DFT results

a film of BAs(110) on TbN(100), fit 2 was studied in r2SCAN+rVV10 with HSE06 band edges (remark: 4f levels left out), where its E_v(BAs) - E_v(TbN) equals -0.627 eV and its E_c(BAs) - E_c(TbN) equals 0.398 eV.